First-principles data

DFT (PBEsol) run on CaMg (Cmmm) finished: density of states within about 0.4 eV of the Fermi level = 0.836 states/eV per atom, shear modulus (Hill average) = 16.06 GPa, Young's modulus (Hill average) = 40.11 GPa, highest zone-centre vibration of the computed cell = 206.4 cm⁻¹, Poisson's ratio (Hill average) = 0.249, longitudinal speed of sound in a polycrystal = 5.215 km/s
r2SCAN meta-GGA run on MoW3C4 (Cmm2) finished: formation energy = -0.23 eV per atom
HSE06 hybrid DFT run on CdSnO3 (cadmium metastannate) (P2_1/m) finished: formation energy = -1.41 eV per atom
HSE06 hybrid DFT run on GaCr4 (I4/m) finished: bulk modulus = 246 GPa
r2SCAN meta-GGA run on Cu3Sn (P63/mmc), +2% biaxial strain in the (0001) plane, other dimensions held finished: mean distance to the nearest neighbour = 2.634 Å, shortest distance from Cu to its first shell of neighbours = 2.593 Å, longest distance from Cu to its first shell of neighbours = 3.054 Å
SevenNet-l3i5+D3(BJ) (machine-learned potential) run on Sc4Se3SCl4 (Fmm2), (001) plane strained biaxially by -1% finished: lowest optical phonon at the zone centre (negative if imaginary) = 65.74 cm⁻¹
HSE06 hybrid DFT run on In2ScYN4 (P4mm), (001) plane strained biaxially by +1% (remark: doubtful: two programs disagree under PBEsol) finished: lowest optical phonon at the zone centre (negative if imaginary) = 96.83 cm⁻¹
SCAN run on Ti3Ru (Cmcm) finished: volume = 15.4 Å³ per atom
DFT (PBEsol) run on CrRbSe2 (R3m) finished: formation energy = -0.65 eV per atom
PET-OMAD-S (machine-learned potential) run on Sn2AgHf (P4/mmm) finished: bulk modulus = 92 GPa
HSE06 hybrid DFT run on AgMgAs (P4/nmm) finished: computed band gap = 0.00 eV
WC run on YZn2Sr (Fm-3m) finished: volume = 24.3 Å³ per atom
r2SCAN meta-GGA run on AlIn3Sb2As2 (R3m), (0001) plane strained biaxially by +2.4% finished: strain normal to the (0001) plane = -1.301 %
r2SCAN meta-GGA run on Zn3Mg3S2Se4 (Cm), using the Cd3Zn3S2Se4 cell parameters finished: static dielectric constant = 8.4
MACE-MPA-0 (machine-learned potential) run on Y5GaN6 (P2/m) finished: volume = 14.2 Å³ per atom
DFT (PBEsol) run on dolomite (MgCaC2O6) finished: computed band gap = 5.03 eV
DFT (PBEsol) run on PtCo3N (Pm-3m), (001) in-plane biaxial strain of +2%, no out-of-plane cell relaxation (remark: without LO-TO splitting) finished: highest zone-center phonon = 587 cm⁻¹
DFT (PBEsol) run on Mo3NbCN (Imm2) finished: bulk modulus = 291 GPa
CHGNet 0.3.0 (machine-learned potential) run on Ba2RuZnO6 (Fm-3m), +1% uniaxial strain along [111] (remark: not the ground state; without LO-TO splitting) finished: highest zone-center phonon = 659 cm⁻¹
DFT-LDA run on Sr2TeI2 (P-3m1), (0001) plane strained biaxially by +2% finished: energy relative to the unstrained cell = 3.087 meV/atom, mean in-plane stress, positive in tension = 0.667 GPa
DFT (PBEsol) run on Al4InP3As2 (Imm2), (001) in-plane biaxial strain of -3.6%, no out-of-plane cell relaxation finished: computed band gap = 1.13 eV
HSE06 hybrid DFT run on MoTaGe2Si2 (Amm2) (remark: doubtful: it includes the strain energy of another functional's geometry) finished: formation energy = -0.30 eV per atom
TPSS run on GeSi11 (P-4m2) finished: hole mass (harmonic mean over directions) = 0.222 m_e
HSE06 hybrid DFT run on TiTaCd2 (P4/mmm) (remark: doubtful: the cell isn't fully relaxed) finished: lowest optical phonon at the zone centre (negative if imaginary) = 83.74 cm⁻¹